LAK on r²SCAN geometries gives an In atom (bonded to 7 O; 2.92 Å from the defect) at interstitial H (charge -1; as a hydroxyl; nearest metals Zn at 2.5 Å, Ga at 2.7 Å, Ga at 2.8 Å, Zn at 2.8 Å and In at 2.9 Å) in amorphous InGaZnO₄ cooled from the melt at 3 K/ps (remark: such values missed their lab check, which had only other elements; a learned potential made the glass; metals trap two of the electrons, and in HSE06 such forms are almost never as stable as charge +1) a ¹¹⁵In quadrupolar coupling constant C_Q of -126 MHz.